Relaxed structures from a DFT study of the aqueous oxidation of the Si-H bond of Si(NH2)3-H (a cluster model of hydrogen-rich nitride or polysilazane) by HO2⁻; 3 further explicit waters, multistep oxidation

They can include metastable forms and fragments. Learned potentials proposed many of the starting structures.

An intermediate (14 H, 3 N, 5 O and 1 Si atoms, charge -1, singlet), relaxed in B3LYP-D4 in a continuum of water:
23
pbc="F F F"
N 1.45 0.21 -0.205
Si 0.358 -0.041 1.163
N 0.753 0.449 2.776
N -0.266 1.957 0.815
H -1.07 -0.296 0.825
O -0.963 -0.942 -2.348
O 0.434 -0.611 -2.66
O 0.767 -1.71 1.407
O -0.654 -2.943 -0.739
O -1.74 1.476 -1.795
H 0.789 -0.307 -1.773
H 2.26 -0.411 -0.193
H 1.265 -0.193 3.375
H 0.924 1.416 3.035
H -0.734 1.966 -0.104
H -0.967 2.238 1.506
H 0.458 2.682 0.813
H -0.79 -2.159 -1.39
H -2.676 1.45 -1.551
H 1.773 1.155 -0.407
H -0.223 -3.635 -1.261
H -1.493 0.505 -1.997
H 0.348 -2.255 0.708

An intermediate (14 H, 3 N, 5 O and 1 Si atoms, charge -1, singlet), relaxed in B3LYP-D4 in a continuum of water:
23
pbc="F F F"
N 0.461 0.975 -0.773
Si -0.944 0.351 0.525
N -2.168 1.108 -0.487
N -0.042 1.187 1.787
H -1.922 -0.275 1.518
O 0.209 -1.594 -1.131
O -0.55 -1.273 0.095
O 2.55 -1.911 -0.112
O -1.884 -0.837 -2.653
O 2.319 -0.401 2.232
H 1.35 1.227 -0.336
H 0.2 1.742 -1.396
H -3.103 1.161 -0.083
H 1.485 0.116 2.102
H 0.458 2.053 1.583
H -1.077 -1.221 -2.208
H -2.154 -0.146 -2.003
H 2.653 -2.85 0.101
H 1.621 -1.829 -0.539
H -1.971 1.975 -0.986
H 2.404 -0.946 1.415
H -0.521 1.276 2.682
H 0.626 0.113 -1.334

An intermediate (14 H, 3 N, 5 O and 1 Si atoms, charge -1, singlet), relaxed in B3LYP-D4 in a continuum of water:
23
pbc="F F F"
N -2.109 0.42 0.326
Si -0.412 -0.729 0.338
N 1.347 -1.736 0.356
N -1.34 -2.27 0.134
H -0.484 -0.822 1.863
O 0.517 0.779 0.718
O 1.01 1.555 -0.442
O -0.256 -0.501 -1.374
O 3.312 0.431 -0.714
O -0.996 3.147 -0.699
H -2.81 0.058 -0.325
H -1.898 1.388 0.048
H 1.57 -2.094 1.288
H 2.13 -1.139 0.059
H 2.425 0.933 -0.609
H -1.994 -2.467 0.891
H -1.85 -2.369 -0.745
H 3.891 0.791 -0.026
H -0.918 3.817 -0.005
H -2.549 0.458 1.249
H 1.309 -2.542 -0.271
H -0.16 2.562 -0.604
H 0.264 0.332 -1.457
